A suspended 0.47 nm diameter [100]-oriented nanowire of Ru₂Al₃ (I4/mmm, No. 139) (4-atom Al₂Ru₂ repeat unit, axial transport at 300 K) was studied in RPBE on rescaled r²SCAN geometries (remark: not checked against measurements; functionals differ widely on its moments), where its ballistic conductance equals 3.46 G₀, its ballistic conductance per cross-sectional area equals 1.49 ×10¹⁵ S/m², its ratio to the bulk's ballistic conductance per area equals 3.12, its ratio to the bulk's conductivity (at the same constant relaxation time) equals 2.94 and its share of the ballistic conductance in the majority spin channel equals 43 %. Within r²SCAN+rVV10, a C atom (bonded to H, 2 C and Ru; one of 5 alike) of intact adsorbed RuCp2 on pristine Mo(110) (surface coverage 0.89 nm⁻²) (remark: partly dissociated, with a bond stretched by over 18%) is found to have a bond length C-H of 1.08 Å, a shortest bond length C-C of 1.41 Å, a longest bond length C-C of 1.44 Å, a bond length C-Ru of 2.29 Å and a height above the adsorbate-free surface's top heavy atom of 3.3 Å. Within PBEsol + non-self-consistent spin-orbit coupling on rescaled r²SCAN geometries, a suspended 0.75 nm diameter [101̄0]-oriented nanowire of Pt₂Al₃ (P3̄m1, No. 164) (20-atom Al₁₂Pt₈ repeat unit, axial transport at 300 K) (remark: not checked against measurements; partly reconstructed from the ideal cut; a lower structure may have been missed; gapped, so only thermal carriers conduct and the value is very unsure) is found to have a ballistic conductance of 0.847 G₀, a ballistic conductance per cross-sectional area of 0.151 ×10¹⁵ S/m², a ratio to the bulk's ballistic conductance per area of 0.317 and a ratio to the bulk's conductivity (at the same constant relaxation time) of 0.0638. Ba_Zr in zirconium(IV) silicate (I4₁/amd, No. 141) (dopant-favourable growth limit, (Δμ_Ba, Δμ_Zr) = (-5.82, -9.04) eV with respect to the elements) was studied in r²SCAN with HSE06 band edges (remark: not checked against measurements), where its formation energy with Fermi level at valence band top (charge -2) equals 9.96 eV and its formation energy with Fermi level in mid gap equals 3.51 eV. Ru-for-Sc substitution at the coincidence-site-lattice interface of Al₃Sc(111) with O-terminated α-quartz SiO₂(0001) (most energetically favourable site, 1 impurity atom per 0.87 nm², cell matching 3:4, misorientation 30°, strain on SiO₂ 1.7%/1.7%) was studied in r2SCAN meta-GGA (remark: an idealized interface, with no sites tried inside the SiO2; the partner has distorted; a lower structure may exist), where its shortest Ru-Al distance from the solute equals 2.36 Å, its Bader charge of the Ru solute equals -4.72 e and its Voronoi volume of the Ru solute equals 13.8 Å³. an isolated slab of 4 cation layers cleaved from bulk rutile TiO₂ (P42/mnm) along the (110) plane (2×1 slab, both faces treated alike, 1 × (2 N substituting 3 O) per face, per 38 Å² cell) was studied in one-shot HSE06 on r²SCAN+rVV10 orbitals and geometries (remark: not checked against measurements; these methods wrongly put other TiO2 phases below rutile), where its energy relative to the bulk rutile (P42/mnm) phase and free NH3 and H2O at 0 K equals 699.9 meV per cation. Within binary-encounter-Bethe (BEB) theory on G0W0 levels//ωB97X-D3(BJ), gaseous As(NH2)3 (name: triaminoarsine) (remark: not checked against measurements) is found to have a total electron-impact ionization cross section at 10 eV of 0.244 Å², a total electron-impact ionization cross section at 12 eV of 0.981 Å², a total electron-impact ionization cross section at 15 eV of 2.47 Å², a total electron-impact ionization cross section at 20 eV of 5.10 Å², a total electron-impact ionization cross section at 30 eV of 8.88 Å² and a total electron-impact ionization cross section at 50 eV of 12.0 Å². The band of the Si-O stretch of OH bonded to Si (mixed with the motion of the slab's own bonds; 3 modes per cell) at the reacting site after the step Mo(CO)6 → Mo(CO)5* + CO on α-cristobalite SiO₂(101) slab bearing 4.9 single silanols (≡Si-OH) per square nanometer of surface (cell covering 1.6 square nanometres) was studied in rev-vdW-DF2 (remark: the product may have lower forms), where its mean length of the stretching bonds equals 1.635 Å. Nb on Zr's site next to Y on Zr's site in monoclinic ZrO2 (P21/c) (charge 0, atom: Nb with 7 O at 1.89 to 2.27 Å, part of the defect) was studied in r2SCAN meta-GGA, where its Bader charge of Nb (ground state) equals 2.81 e. An O atom (bonded to 3 Ga; 3.09 Å from the defect) at an O vacancy holding two H (charge 0; as two H on metals; the missing O was bonded to 3 Ga; nearest metals Ga at 1.7 Å, Ga at 2.1 Å, Ga at 2.9 Å, Ga at 3.2 Å and Ga at 3.5 Å) in amorphous Ga₂O₃ was studied in HSE06 on r²SCAN geometries (remark: such values missed their lab check; a learned potential made the glass), where its quadrupole coupling C_Q of ¹⁷O equals 4.37 MHz. Within optB88-vdW//rev-vdW-DF2, HCOOH* dissociation to HCOO* + H* at the (111) surface of platinum (remark: the same calculation in rev-vdW-DF2 missed its lab check) is found to have an activation barrier from the adsorbed reactant of 0.52 eV and an energy of the transition state relative to the gas-phase reactant of -0.12 eV. Zn_Y in cubic yttrium sesquioxide (Ia3̄, No. 206) (charge +1, spin 1, on the Y site with 6 O at a mean 2.28 Å, about C2 symmetry, nucleus: O with 1 Zn at 2.17 Å and 3 Y at 2.32 to 2.38 Å, 2.94 Å from the atom with the most spin, mean of 2 alike) was studied in r²SCAN on HSE06 geometries (remark: a lower, rearranged state exists; in a test radical the isotropic part was over 25% off the all-electron value), where its isotropic ¹⁷O hyperfine coupling a equals -7.36 MHz and its axial ¹⁷O hyperfine coupling b (A∥ = a + 2b) equals 4.29 MHz. Within r²SCAN ΔSCF, an O atom (neighbours Ga at 1.83 Å (which has 4 O), Ga at 1.87 Å (4 O), Ga at 1.89 Å (5 O)) in amorphous Ga-Zn oxide (Ga:Zn = 5:1) (defect-free, quenched sample 8) (remark: not checked against measurements; a learned potential made the glass) is found to have a core-level O 1s binding-energy shift (relative to its element's mean in the defect-free film) of 0.53 eV. Within HSE06 hybrid DFT, Ag on Zn's site next to S on O's site in wurtzite ZnO (P63mc) (charge 0, spin 1/2, about C3v symmetry, nucleus: Zn with 4 O at 1.95 to 2.01 Å, 2.95 Å from the atom with the most spin, mean of 3 alike) is found to have a quadrupole coupling eQVzz/h of ⁶⁷Zn of -6.21 MHz, a field-gradient asymmetry η of 0.68, a net spin on the atom (in its Voronoi cell) of 0.001 electrons, a net s spin on the atom (in its PAW sphere) of -0.001 electrons and a net d spin on the atom (in its PAW sphere) of 0.002 electrons. An O atom (bonded to 2 Si at 1.64 to 1.66 Å with an angle of 137°; 1.7 Å from the defect's centre; 1.9 Å into the amorphous SiO2 from the interface) at a Si dangling bond (backed by two O and one Si) (charge 0; spin moment 1 μB; 1.4 Å into the amorphous SiO2 from the interface) in a stack of SiO2 on Si(111) was studied in HSE06 hybrid DFT (remark: one small model of the interface), where its intrinsic-atomic-orbital (IAO) charge of O (ground state) equals -0.90 e. the aqueous cleavage of the Si-Si bond of SiF3-SiH2F (a cluster model of silicon) by HF2⁻ (3 further explicit waters, etchant at 1 mol/L, associative path) was studied in ωB97M-V/SMD//B3LYP-D4 (remark: this method missed its lab check), where its Gibbs energy of the reactant complex relative to the separated reactants (25 °C) equals 24.5 kJ/mol, its Gibbs energy of the first transition state relative to the separated reactants (Si-O forms and H transfer, 25 °C) equals 27.7 kJ/mol, its Gibbs energy of the first intermediate relative to the separated reactants (adduct, 25 °C) equals -8.9 kJ/mol, its Gibbs energy of the second transition state relative to the separated reactants (Si-F forms, Si-O breaks and 3 H transfers, 25 °C) equals 16.3 kJ/mol, its Gibbs energy of the second intermediate relative to the separated reactants (adduct, 25 °C) equals -29.6 kJ/mol and its Gibbs energy of the third transition state relative to the separated reactants (Si-F forms and H transfer, 25 °C) equals -12.7 kJ/mol. Ga on Al's site next to Zn on Al's site in wurtzite AlN (P63mc) (charge 0, spin 1/2, about Cs symmetry, nucleus: N with 2 Al at 1.85 Å, 1 Ga at 1.95 Å and 1 Zn at 1.96 Å, 3.23 Å from the atom with the most spin) was studied in HSE06 hybrid DFT, where its net p spin on the atom (in its PAW sphere) equals 0.053 electrons. C trapped at a vacancy of Si in TaSi2 (P6222) (C next to 5 Si and 5 Ta, including the vacancy's formation, C taken from diamond, removed Si referred to the pure element) was studied in r2SCAN meta-GGA (remark: not checked against measurements), where its solution energy (without zero-point energy) equals 3.41 eV. Within G0W0@ωB97X-D3(BJ)//ωB97X-D3(BJ), gaseous Cu(acac)(C2Me2) (name: (acetylacetonato)(2-butyne)copper) (remark: not checked against measurements) is found to have a binding energy of occupied level 7 (counted from the highest, with levels of like energy grouped) of 10.3 eV, a binding energy of occupied level 8 (counted from the highest, with levels of like energy grouped) of 10.8 eV, a binding energy of occupied level 9 (counted from the highest, with levels of like energy grouped) of 11.5 eV, a binding energy of occupied level 10 (counted from the highest, with levels of like energy grouped) of 12.0 eV, a binding energy of occupied level 11 (counted from the highest, with levels of like energy grouped) of 12.6 eV and a binding energy of occupied level 12 (counted from the highest, with levels of like energy grouped) of 13.3 eV. Ba on Hf's site next to interstitial Li in monoclinic HfO2 (P21/c) (charge -1, atom: O with 1 Li at 1.89 Å, 2 Hf at 1.95 to 2.06 Å and 1 Ba at 2.40 Å, 1.9 Å from the defect) was studied in PBEsol ΔSCF on r²SCAN geometries (remark: such values missed their lab check), where its core-level O 1s binding-energy shift (relative to the same site in the perfect crystal) equals -0.46 eV and its core-level O 1s binding-energy shift (relative to the mean over O's sites in the perfect crystal) equals -0.70 eV. Within r²SCAN + harmonic transition-state theory, diffusion of interstitial Ar in titanium monosilicide (Pnma, No. 62) (along [010], the fastest diffusion direction) (remark: not checked against measurements; the small cell strains the interstitial, raising its energy; the small cell strains the saddle, raising its energy; the barrier for three-dimensional diffusion is at rougher settings; one hop wasn't confirmed by a DFT saddle, so a barrier may be higher; most of the impurity would be trapped at vacancies, so a measured diffusivity would be lower) is found to have a log10 of the diffusivity in m²/s (100 °C) of -24.9, a log10 of the diffusivity in m²/s (400 °C) of -16.6, a log10 of the diffusivity in m²/s (800 °C) of -12.7, an activation energy of diffusion (Arrhenius slope at 400 °C) of 1.38 eV and a log10 of the diffusion prefactor D0 in m²/s (400 °C) of -6.3. A Zn atom (bonded to 4 O; 2.62 Å from the defect) at an O vacancy with one H 3.3 Å away (charge -1; as H on metal; the missing O was bonded to 3 In and 1 Zn; the metals nearest to the vacant site are In at 1.8 Å, In at 1.9 Å, In at 2.0 Å, In at 3.4 Å and In at 3.5 Å) in amorphous In-Zn-O with In:Zn = 2:1 was studied in r2SCAN meta-GGA (remark: such values missed their lab check; a learned potential made the glass; metals trap two of the electrons, and in HSE06 such forms are almost never as stable as charge +1), where its quadrupole coupling C_Q of ⁶⁷Zn equals 26.4 MHz and its field-gradient asymmetry η equals 0.69. Within r²SCAN-D4//ωB97X-D3(BJ), the gas-phase ion-pair formation e⁻ + SnH(NMe2) → SnH⁻ + NMe2⁺ (rearranged) + e⁻ (remark: not checked against measurements) is found to have a thermochemical threshold energy at 0 K of 7.23 eV. Within HSE06 hybrid DFT, the C_O-C_O complex in α-aluminum(III) oxide (charge 0, spin 1, about C1 symmetry, nucleus: C with 1 C at 1.43 Å and 3 Al at 1.94 to 2.06 Å, part of the defect and with the most spin) is found to have a principal ¹³C hyperfine value (smallest in size) of 17.1 MHz, a principal ¹³C hyperfine value (middle in size) of -19.2 MHz, a principal ¹³C hyperfine value (largest in size) of 49.6 MHz and a core-polarization part of the isotropic ¹³C hyperfine coupling of -39.1 MHz.